Crystal & Space group & System & Theory & Remark & Result \\
\hline
β-Si3N4(0001) slab capped with 6.0 NH2/nm² and 6.0 NH/nm² & - & etch step (*N)2(*NH)Si(CH3) + H2O(g) → (*N)2Si(CH3)(OH)···*NH2 (H2O adding across the Si-N back bond (to *NH)), 1.50 nm² cell & r2SCAN+rVV10 & - & new Si-O bond length in the product 1.77 Å; new N-H bond length in the product 1.03 Å \\
bare Cu(111) & - & bis(cyclopentadienyl)ruthenium adsorbed, 0.88 nm² cell & transition-state theory on rev-vdW-DF2//r2SCAN+rVV10 & this method missed its lab check on desorption & kB T² d ln k_des/dT for molecular desorption at 250 °C 0.47 eV; common logarithm of k_des in s⁻¹ for the molecularly adsorbed species leaving intact at 150 °C 10.3; common logarithm of k_des in s⁻¹ for the molecularly adsorbed species leaving intact at 250 °C 11.4; common logarithm of k_des in s⁻¹ for the molecularly adsorbed species leaving intact at 350 °C 12.1; common logarithm of k_des in s⁻¹ for the molecularly adsorbed species leaving intact at 450 °C 12.6 \\
OH-terminated a-SiO2, 4.1 OH/nm² & - & etch step (*O)SiF3 + HF(g) + HF(g) → *OH + HF(g) + SiF4(g) (HF breaking the last Si-O back bond, with a second HF as the proton's relay; once the site has reacted with 1 HF), at a site where one Si atom starts bonded to F at 1.56, F at 1.57, F at 1.57, O at 1.59 Å, 1.45 nm² cell & transition-state theory on HSE06-D3(BJ)//r2SCAN+rVV10 & r2SCAN+rVV10 missed its lab check on barriers; one patch of a glass that a learned potential made; one site of one small amorphous model; the surface is metastable, as it has a lower form & log10 of the rate constant (s⁻¹) from the adsorbed state at 25 °C -11.8; log10 of the rate constant (s⁻¹) from the adsorbed state at 250 °C -1.6; log10 of the rate constant (s⁻¹) from the adsorbed state at 600 °C 3.8 \\
AlN (aluminum nitride) & - & C_Al, in its lowest form at each charge & DD-r2SCAN & not checked against measurements & lowest eigenvalue of the elastic dipole tensor in charge state -1, with the Fermi level at the VBM (positive for lattice expansion) -16.2 eV; median eigenvalue of Pij for q = -1 and EF = Ev (positive = lattice expansion) -10.4 eV; P_max(q = -1, EF = E_VBM), largest eigenvalue of the elastic dipole tensor (positive = expansion) 6.9 eV \\
Al:HfO2 in the antipolar Pbca phase, 6.25 cation% Al, with compensating V_O on 1.56% of O sites & - & clamped to the polar phase's (111) plane at 0% biaxial strain, in its own lowest orientation, one quasi-random Hf30Al2O63 cell & GGA-PBEsol & not checked against measurements & total energy relative to the ferroelectric orthorhombic (Pca2_1) film -1.4 meV per formula unit \\
the gas-phase dissociative ionization e⁻ + Al(OMe) → Al⁺ + OCH3 + 2 e⁻ & - & - & PBE0-D3(BJ)//ωB97X-D3(BJ) & not checked against measurements & thermochemical threshold Eth(0 K) 10.87 eV \\
ZnMe2 adsorbed on fluorinated bixbyite In2O3(111), with 10.1 F per nm² & - & coverage 0.56 per nm², intact & r2SCAN+rVV10 & the gap nearly closes, so it's sensitive to the cell and method; one of several forms of this termination; at best metastable, as a reacted form is lower in r2SCAN+rVV10 & shortest Zn-F bond length between adsorbate and surface 1.91 Å; largest change in Zn-C bond length on adsorption 0.192 Å; largest change in C-H bond length on adsorption -0.010 Å \\
Al(CH3)2Cl2* → Al(CH3)Cl2* + CH3* on Al/Co-terminated CoAl(110) & - & - & harmonic transition-state theory on RPBE//rev-vdW-DF2 & a bond is so stretched that an adsorbate may be little more than its pieces; a pose with a barely broken bond is lower; the barrier may be too low, as DFT didn't follow the whole path; no saddle, as the path falls straight to the products & log10 of the rate constant of the forward reaction in s⁻¹ at 200 °C 8.8; log10 of the rate constant of the forward reaction in s⁻¹ at 300 °C 9.2; log10 of the rate constant of the forward reaction in s⁻¹ at 400 °C 9.5 \\
amorphous 1:1:4 indium-gallium-zinc oxide & - & O atom (bonded to 3 Zn; to 1 In and 3 Zn without the defect; 3.46 Å from the defect) at interstitial H (charge +1; as a hydroxyl; nearest metals Zn at 2.3 Å, Zn at 2.4 Å, Zn at 2.4 Å, In at 2.5 Å and Zn at 2.6 Å) & r²SCAN & such values missed their lab check; a learned potential made the glass; includes a lasting rearrangement of the glass & ¹⁷O quadrupole coupling C_Q (eQV_zz/h) 3.17 MHz; quadrupole asymmetry parameter η 0.26 \\
SiCl3F adsorbed on Mo/Si-terminated tetragonal MoSi2(110) & - & - & optB88-vdW//rev-vdW-DF2 & the same calculation in rev-vdW-DF2 missed its lab check on binding energies & harmonic Gibbs free energy of adsorption at 10 Pa and 200 °C -0.56 eV; harmonic Gibbs free energy of adsorption at 10 Pa and 300 °C -0.31 eV; harmonic Gibbs free energy of adsorption at 10 Pa and 400 °C -0.07 eV \\
Ge (Fd-3m) with Ga on 0.463% of the Ge sites (2.0×10²⁰ cm⁻³) & - & periodic array of neutral dopants, at the undoped r2SCAN lattice, no spin-orbit coupling, conduction band edge taken at L & TASK on r2SCAN geometries & not checked against measurements & Γ-valley energy relative to the conduction band minimum in the undoped host -0.077 eV; doping-induced shift of the Γ valley relative to the conduction band edge 0.007 eV; Ec(0.81 ΓX) − E_CBM in the undoped host 0.439 eV; doping-induced shift of the conduction band valley at 0.81 of the way from Γ to X relative to the band edge -0.005 eV \\
filled skutterudite BaGe12Pt4 & - & r2SCAN structure & PBEsol + Boltzmann transport with a constant relaxation time & the same calculation in r2SCAN missed its lab check on Hall coefficients for a constant mean free path & weak-field ordinary Hall coefficient at 295 K 2.84 ×10⁻¹⁰ m³/C \\
amorphous In-Ga oxide (In:Ga = 2:1) & - & O atom (bonded to 2 In and 1 Ga at 1.84 to 2.16 Å), defect-free, quenched sample 1 & HSE06 on r2SCAN geometries & such values missed their lab check; a learned potential made the glass & ¹⁷O quadrupole coupling C_Q (eQV_zz/h) 5.65 MHz \\
gas-phase reaction Ru3F15 → 3 RuF5 & - & - & RPBE//PBE0-D3(BJ) & not checked against measurements; a ground state's spin is unsure & enthalpy of dissociation at 298 K 174.9 kJ mol⁻¹ \\
dissociative electron attachment to gas-phase NbCl4 yielding Cl⁻ and NbCl3 & - & - & CCSD(T)//ωB97X-D3(BJ) & not checked against measurements & thermochemical threshold Eth(0 K) 0.57 eV \\
periodic bulk crystal of AgCl & Fm-3m & etch reaction AgCl(s) + SMe2(g) → AgCl(SMe2)(g) & rev-vdW-DF2//r2SCAN+rVV10 & only r2SCAN+rVV10 has a lab check's verdict & ΔE_rxn per atom removed (overall reaction) 0.61 eV \\
low-density a-InGaZnO4 model with ρ = 4.75 g·cm⁻³ & - & Ga atom (bonded to 4 O at 1.83 to 1.88 Å), defect-free, quenched sample 4 & r2SCAN with semicore states & such values missed their lab check; a learned potential made the glass & gallium-71 quadrupolar coupling C_Q 16.7 MHz \\
zinc-blende silicon carbide & - & Mg_Si, with the pure elements as reservoirs & r2SCAN with HSE06 band edges + a polaron self-interaction correction & not checked against measurements & defect formation energy E^f for a mid-gap Fermi level 4.61 eV; thermodynamically stable charge state at EF = E_VBM + Eg/2 -1 e \\
gas-phase dissociation RuCpEt(CO) → RuEt(CO) + Cp & - & - & B2GP-PLYP-D3(BJ)//ωB97X-D3(BJ) & not checked against measurements & 0 K bond dissociation energy 4.42 eV \\
Si(100)-(2×1), with one H on each dimer atom & - & reaction Si-H* + HfCp(NMe2)3 → Si-Hf(C5H5)(NMe2)2* + HNMe2 (ligand exchange on a hydrogen-ended surface), 1.18 nm² cell & rev-vdW-DF2//r2SCAN+rVV10 & not checked against measurements & Ea from the adsorbed state 0.57 eV; transition-state energy relative to the separated reactants -0.07 eV; activation energy of the reverse reaction starting from the adsorbed products 0.37 eV; overall energy barrier including desorption (largest rise from any state to a later one) 0.57 eV \\
nitrogen substituting for oxygen in amorphous indium gallium zinc oxide (In:Ga:Zn = 1:2:1) & - & at an O site originally bonded to Ga at 1.85 Å, Ga at 1.86 Å, In at 2.22 Å & DD-PBE0 & a learned potential made the glass; not checked against measurements, and a related check on crystals missed; one site in one model; includes a lasting rearrangement of the glass & (+/−) defect level below the bottom of the conduction band 1.44 eV; (+/−) defect level above the top of the valence band 2.40 eV \\
clean (110) surface of tungsten & - & HfCl4 adsorbed on a full inhibitor layer of 1-hexene (bound by BuCHCH2 → C6H11* + ½ H2; 3.4 per nm²), less one molecule per cell,, 1.48 nm² cell, gas at 10 Pa & transition-state theory on rev-vdW-DF2//r2SCAN+rVV10 & not checked against measurements; it binds more strongly between the inhibitors; rates may be too high at low temperature; with estimated vibrations & log10 θ_mol,eq (fractional, non-reactive) at 250 °C -8.1 \\
pristine molybdenum (110) substrate & - & surface Mo atom (bonded to H and 10 Mo, and to Ta of the adsorbate; 0.1 Å above the adsorbate-free surface's top heavy atom) beside intact adsorbed Ta(NMe2)5, coverage 0.89 per nm² & PBEsol ΔSCF on r2SCAN+rVV10 geometries & its lab check passed, but had no case like this; partly dissociated, with a bond stretched by over 18%; at best metastable, as a reacted form is lower & Mo 3d5/2 core-level binding energy relative to EF (calibrated against one experimental peak) 227.75 eV; molybdenum 3d5/2 core-electron binding energy shift (ΔCEBE) from the same level in the substrate -0.15 eV \\
Ir(111), with a quarter layer of O in fcc hollows (2×2) & - & C atom (bonded to 3 H and Si; C-Si 1.86 Å; one of 3 alike) of intact adsorbed SiMe4, coverage 0.98 per nm² & r2SCAN on r2SCAN+rVV10 geometries & the hole is probably overscreened in this small cell & q_Bader(C) with the core hole (hole charge included) -1.39 e; adsorbate Bader electron gain in the core-hole state (overstates charge transfer) 0.23 \\
Σ3 [1-10] (110)/(114) ATGB in rocksalt TiN & - & - & RPBE & not checked against measurements & grain-boundary energy, γGB 1.545 J/m² \\
Fd-3m silicon host with aluminum impurities at 3.12% occupancy of the Si site (1.5×10²¹ cm⁻³) & - & periodic array of neutral dopants, at the undoped r2SCAN lattice, no spin-orbit coupling & HSE06 on r2SCAN geometries & not checked against measurements & no. of itinerant holes per dopant atom 1; calculated Eg (undoped host) 1.142 eV \\
AlN with 16.7% cation-site Y doping in the layered-hexagonal (h-BN-type) phase, layers held planar & - & clamped to the wurtzite phase's (0001) plane at +3% biaxial strain, one quasi-random Al40Y8N48 cell & r2SCAN+rVV10 & not checked against measurements & lattice parameter a 3.321 Å; c-axis length 4.483 Å \\
amorphous InZnO_x (In/Zn = 1/3) & - & O atom (bonded to 5 Zn; to 4 Zn without the defect; 3.75 Å from the defect) at interstitial H (charge -1; as a hydroxyl; nearest metals Zn at 2.2 Å, Zn at 2.4 Å, Zn at 2.4 Å, Zn at 2.4 Å and Zn at 2.4 Å) & r²SCAN & not checked against measurements; a learned potential made the glass; it may ionize in a larger cell; metals trap two of the electrons, and in HSE06 such forms are almost never as stable as charge +1; without the cell's charged background, about 0.2 eV higher per unit of positive charge; with the core hole its sign may differ & initial-state ΔBE(O 1s) vs. the O mean in the defect-free film -0.23 eV; change in the atom's initial-state O 1s binding energy on introducing the defect -0.08 eV \\
reaction 13 AlH(CH3)2(g) + TiF4(g) → Al3Ti(s) + 6 Al(CH3)3(g) + 4 Al(CH3)2F(g) + 13/2 H2(g) & - & - & ωB97M(2) with measured sublimation enthalpies and rev-vdW-DF2's formation energy of the solid & the same calculation in ωB97M-V missed its lab check & reaction enthalpy ΔH at T = 298 K -7.65 eV \\
Ba4Bi3 & I-43d & r2SCAN structure & PBEsol + Boltzmann transport with a constant mean free path & not checked against measurements; without dispersion, so weakly bound layers or chains may lie too far apart & transverse orbital magnetoresistance Δρ/ρ at Bλ = 100 T nm (averaged over three axes) 1.6 %; transverse orbital magnetoresistance Δρ/ρ at Bλ = 1000 T nm (averaged over three axes) 30 %; longitudinal orbital magnetoresistance Δρ/ρ at Bℓ = 100 T nm, averaged over three axes 0.80 %; longitudinal orbital magnetoresistance Δρ/ρ at Bℓ = 1000 T nm, averaged over three axes 9.4 % \\
splitting of adsorbed C2 into 2 adsorbed carbon atoms on the silicon-terminated (111) face of NiSi2 & - & - & harmonic transition-state theory on RPBE//rev-vdW-DF2 & the surface itself rearranges; a much lower path may exist & log10 of the rate constant of the forward reaction in s⁻¹ at 200 °C -18.3; log10 of the rate constant of the forward reaction in s⁻¹ at 300 °C -12.9; log10 of the rate constant of the forward reaction in s⁻¹ at 400 °C -9.1; log10 of the reverse rate coefficient in s⁻¹ per surface site at 300 °C, for unit coverages of the reacting species 1.6 \\
oxygen-deficient m-HfO2, S.G. P21/c, 1.56% of the oxygen sublattice vacant without charge compensation & - & clamped to the polar phase's (111) plane at +2% biaxial strain, in its own lowest orientation, Hf32O63 cell & r2SCAN+rVV10 & - & mean Hf charge state from Bader partitioning, positive for electron loss 2.68 e; mean O charge state from Bader partitioning, positive for electron loss -1.36 e \\